Calculated properties

Formula; Symmetry; System; Functional; Remark; Mean electron mass [m_e]
Ba3ZrSn2O9; P4/mmm; -1.2% biaxial strain in the (001) plane; GGA-PBE; -; 0.25
orthorhombic Ge2N2O; Cmc2_1; -0.5% [001] uniaxial strain; vdW-DF-C09; -; 0.32
BaPbHf2O6; Pmm2; +2.4% uniaxial strain along [001]; GGA-PBE; -; 0.99
BaSrZr2O6; Amm2; +1% uniaxial strain along [001]; GGA-PBEsol; -; 0.53
SnSSe; -; 2D form; GGA-PBE; doubtful; 0.33
monoclinic GeSiN2O; P2_1; (100) biaxial strain, ε = -1.5%; GLLB-SC; -; 0.44
Sc4AlBN6; P3m1; -; GGA-PBEsol; -; 0.38
tetragonal Cs2PbSnCl6; P4/mmm; -; GGA-PBE; -; 0.25
orthorhombic HfZr3O8; Pmmm; at p = 9 GPa; r²SCAN; -; 0.85
rhombohedral KLaO2; R-3m; (10-10) biaxial strain, ε = +2.4%; TASK; doubtful; 0.93
rhombohedral HfSiO4; R-3m; -; LAK; -; 0.89
orthorhombic Ge2SiN4; Imma; -; DFT-LDA; -; 0.38